First-principles data

Task: estimate the DLPNO-CCSD(T)/CBS//B3LYP-D4 plus ωB97M-V/SMD solvation result for Si–F hydrolysis of Si(OH)3-F (aqueous, HF-assisted) (3 further explicit waters, etchant at 1 mol/L, associative path) (remark: this method missed its lab check; the change with temperature is unreliable).
Answer: log10 of the Eyring rate per bond in s⁻¹ (80 °C, 1 mol/L of etchant) -2.0